Computed values

4H-carborundum (P63mc, No. 186), pair made of a Ti-on-Si substitution and a P-on-C substitution, 4H polytype, charge +1, C3v symmetry, atom: the defect's P, with 3 Si and 1 Ti as neighbours
functional: r²SCAN
largest eigenvalue of the on-site force-constant matrix (all other atoms held fixed): 23.5 eV/Å²
on-site IFC (intermediate axis, other atoms fixed): 23.3 eV/Å²
minimum principal value of the onsite force-constant tensor Φii (all other atoms clamped): 21.1 eV/Å²